formula  case  method  remark  result
acetic acid adsorbed on hydroxylated monoclinic HfO2(001), with 7.6 bridging OH per nm²  molecular adsorption, coverage 0.95 nm⁻²  rev-vdW-DF2//r2SCAN+rVV10  not checked against measurements; at best metastable, as a reacted form is lower in r2SCAN+rVV10  adsorption energy (negative if bound) -1.20 eV
BMe3 adsorbed on amorphous SiO2 with 4.1 OH per nm²  molecular adsorption, coverage 0.69 nm⁻²  ωB97M-V//r2SCAN+rVV10  the same calculation in r2SCAN+rVV10 missed its lab check; one small patch, and a learned potential made the glass; the surface is metastable, as it has a lower form  adsorption energy (negative if bound) -0.63 eV
phenol adsorbed on bare Si(100), with buckled dimers (p(2×2))  molecular adsorption, coverage 0.85 nm⁻²  ωB97M-V//r2SCAN+rVV10  the same calculation in r2SCAN+rVV10 missed its lab check  adsorption energy (negative if bound) -1.96 eV
dichloro(tetramethylethylenediamine)cobalt adsorbed on hydroxylated α-Al2O3(0001), with 15.3 bridging OH per nm²  molecular adsorption, coverage 0.73 nm⁻²  RPBE-D3//r2SCAN+rVV10  not checked against measurements  adsorption energy (negative if bound) -1.08 eV
RuO4 adsorbed on Ru(0001), with a full layer of H in fcc hollows  coverage 0.99 per nm², intact  RPA@PBEsol//r2SCAN+rVV10  not checked against measurements; at best metastable, as a reacted form is lower in r2SCAN+rVV10  adsorption energy (negative if bound) -0.39 eV
Mo(110) with adsorbed CH<sub>3</sub>CHCHC(CH<sub>3</sub>)O  -  optB88-vdW//rev-vdW-DF2  the same calculation in rev-vdW-DF2 missed its lab check  adsorption energy E<sub>ads</sub> (negative = bound) -2.95 eV; formation energy w.r.t. CH<sub>4</sub>(g) + H<sub>2</sub>O(g) + H<sub>2</sub>(g) 2.35 eV